Simulation summary

According to DFT-PBEsol, Ni2Ge3O8 in No. 12 has a heat of formation of -1.34 eV atom⁻¹. At the DFT-HSE06 level, Rh3Co7 in P-6m2 shows a N(E) within ~0.4 eV of EF of 0.388 states/eV per atom, a spin polarisation of the electronic states near the Fermi level of -28.60 % and a max. atomic spin moment ms of 2.174 Bohr magnetons. According to optB86b-vdW, B replacing Se (site 1 of 2) in 2H ε-gallium selenide (1/16 substitution) (remark: doubtful) has a total spin moment per cell of 0.996 Bohr magnetons. At the DFT-r2SCAN level, the neutral In vacancy in Ti3InO in No. 63 (30-atom supercell) shows a N(E) within ~0.4 eV of EF of 0.669 states/eV per atom. According to DFT-PBEsol, Ta replacing Co in D019 MoCo3 (1/18 substitution) (remark: doubtful) has a total spin moment per cell of 0.003 Bohr magnetons. At the DFT-PBEsol level, CsTiTe2 in No. 15 shows a lowest q = 0 optical phonon frequency ν_opt (minus sign if imaginary) of 29.97 1/cm. According to DFT-PBEsol, Ti replacing Ta (site 1 of 2) in Ta4Nb3C7 in No. 166 (8.33% Ti-doped) has a N(E) within ~0.4 eV of EF of 0.329 states/eV per atom. According to DFT-HSE06, Sr substituting for Ca in BaCaLa2Rh in P2/m (1 in 6) has a N(E) within ~0.4 eV of EF of 0.786 states/eV per atom. According to DFT-r2SCAN, Pt replacing Cu (6-fold site) in CuFeSe2 (copper iron selenide) in No. 111 (1/8 substitution) has a cell length a of 5.527 Å, a c-axis lattice parameter of 5.442 Å, a doped-site bond distance d_avg, averaged over the 6 nearest neighbours of 2.576 Å and a change in cell volume per atom of -0.231 %. At the PET-OMat-S+D3(BJ) (machine-learned potential) level, a neutral S-on-In antisite (site 3 of 4) in In4Ga4SSe7 in No. 8 (supercell size: 48 atoms, reference: pure elements) shows an E_f of 1.85 eV. According to DFT-PBEsol, the neutral Nb vacancy in ZrTiNbN3 in No. 107 (supercell size: 30 atoms, reference: pure elements) (remark: doubtful) has an E_f of 1.30 eV. According to DFT-r2SCAN, a neutral Co vacancy in Mn3Co8Si5 in Pm-3m (32-atom cell) has a N(E) within ~0.4 eV of EF of 0.312 states/eV per atom, a spin polarisation of the electronic states near the Fermi level of 53.52 %, a total spin moment per cell of 31.06 Bohr magnetons and a max. atomic spin moment ms of 3.333 Bohr magnetons. According to DFT-HSE06, In4Al2P3SbAs2 in No. 146 has a calculated band gap Eg of 0.94 eV. According to DFT-HSE06, S replacing As (site 2 of 2) in In2Al3As4Sb in No. 119 (1/12 substitution) has a calculated largest Eg near the Fermi energy of 1.111 eV and a calculated HOMO-LUMO gap of 0.000 eV. At the DFT-r2SCAN level, the (10-11) surface of AlB2-type HfB2 in P6/mmm (6.4 Å film) shows a specific surface energy of 3.04 J m⁻². At the PET-OMAD-S (machine-learned potential) level, Sb replacing Sn in Mg2ScSn in No. 123 (1/8 substitution) shows an energy of substitution of -0.16 eV.